slab model of the orthorhombic Pca21 ZrO2 (101) surface (free-standing, 12 cation layers), c-axis polarization, per 37 Å² cell: 1 extra OH⁻ on the positive side, 1 extra H⁺ on the negative side / r2SCAN+rVV10 (remark: not checked against measurements) / out-of-plane distance between metal-ion layers 1 and 2, numbered from the positively poled face 1.662 Å / out-of-plane distance between metal-ion layers 2 and 3, numbered from the positively poled face 1.844 Å / out-of-plane distance between metal-ion layers 3 and 4, numbered from the positively poled face 1.838 Å / out-of-plane distance between metal-ion layers 4 and 5, numbered from the positively poled face 1.822 Å / out-of-plane distance between metal-ion layers 5 and 6, numbered from the positively poled face 1.823 Å / out-of-plane distance between metal-ion layers 6 and 7, numbered from the positively poled face 1.831 Å